DFT results

| Compound | Symmetry | Theory | Result |
|---|---|---|---|
| Sr₂GaN | Pnma | r2SCAN+rVV10 | interband ε2 (3 eV) 5.1; interband ε2 (5 eV) 4.3 |
| Ti₃N | R3̄c | DFT-r2SCAN | interband ε2 (3 eV) 13; interband ε2 (5 eV) 8.1 |
| La2MnAl3 | R-3m | DFT-r2SCAN | interband ε2 (0.5 eV) 55; interband ε2 (0.75 eV) 54; interband ε2 (1 eV) 51; interband ε2 (1.25 eV) 38; interband ε2 (1.5 eV) 33; interband ε2 (2 eV) 23 |
| Ca2In7Sn2 | C2/m | DFT-r2SCAN | interband ε2 (3 eV) 8.5; interband ε2 (5 eV) 3.2 |
| W₂GaSi₃ | P4mm | DFT-r2SCAN | interband ε2 (0.5 eV) 30; interband ε2 (0.75 eV) 15; interband ε2 (1 eV) 13; interband ε2 (1.25 eV) 9.8; interband ε2 (1.5 eV) 7.7; interband ε2 (2 eV) 7.7 |
| TaNb | P2₁/m | DFT-r2SCAN | interband ε2 (0.5 eV) 80; interband ε2 (0.75 eV) 21; interband ε2 (1 eV) 12; interband ε2 (1.25 eV) 11; interband ε2 (1.5 eV) 11; interband ε2 (2 eV) 11 |
| Sc₃InB₄ | Pmmm | DFT-r2SCAN | interband ε2 (3 eV) 11; interband ε2 (5 eV) 8.8 |
| LaPd9Sn2 | P4/mmm | DFT-r2SCAN | interband ε2 (3 eV) 12; interband ε2 (5 eV) 8.3 |
| Sc2ZrSb3 | I4/mmm | r2SCAN+rVV10 | interband ε2 (3 eV) 14; interband ε2 (5 eV) 8.3 |
| BiZnF₆ | R3̄ | DFT-r2SCAN | interband ε2 (3 eV) 1.1; interband ε2 (5 eV) 0.20 |
| Y₆Au₂Zn | Immm | DFT-r2SCAN | interband ε2 (3 eV) 8.0; interband ε2 (5 eV) 5.2 |
| Sc₃Ag₂In | P4/mmm | DFT-r2SCAN | interband ε2 (3 eV) 9.5; interband ε2 (5 eV) 8.1 |
| Hf₃NbC₂As₂ | P3m1 | DFT-r2SCAN | interband ε2 (3 eV) 12; interband ε2 (5 eV) 10 |
| ScZr₂AgN | P4/mmm | DFT-r2SCAN | interband ε2 (3 eV) 10; interband ε2 (5 eV) 7.6 |
| HfGe | P6₃/mmc | DFT-r2SCAN | interband ε2 (3 eV) 13; interband ε2 (5 eV) 14 |
| Ag₅Al₄ | C2/m | DFT-r2SCAN | interband ε2 (0.5 eV) 73; interband ε2 (0.75 eV) 55; interband ε2 (1 eV) 38; interband ε2 (1.25 eV) 33; interband ε2 (1.5 eV) 30; interband ε2 (2 eV) 20 |